DFT-PBE run on LuB3O6 (P63) finished: ΔHf = -2.5 eV atom⁻¹
r²SCAN+rVV10 run on triclinic Si2O3(OH)2·2H2O (P1, triclinic) finished: ΔHf = -1.8 eV atom⁻¹ [observed: H6Si2O7 (phase not stated): formation enthalpy = -1.844 eV/atom (298 K)]
DFT-PBE run on CoS2 (Pa-3) finished: ΔHf = -0.4 eV atom⁻¹ [observed: formation enthalpy = -0.5289 eV/atom (cubic, 298 K)]
r²SCAN+U run on TlMoF6 (C2/m) finished: ΔHf = -2.5 eV atom⁻¹
r²SCAN+rVV10 run on rhombohedral Sc2BCl (R-3m, rhombohedral) finished: ΔHf = -1.2 eV atom⁻¹
r²SCAN+U run on orthorhombic Ni2FeO2(BO3) (Pbam, orthorhombic) finished: ΔHf = -1.8 eV atom⁻¹
r²SCAN+U run on trigonal BaMn5O6 (P31m, trigonal) finished: ΔHf = -2.1 eV atom⁻¹
DFT-r2SCAN run on Zn2Ru5Se10S2 (Pca21) finished: ΔHf = -0.6 eV atom⁻¹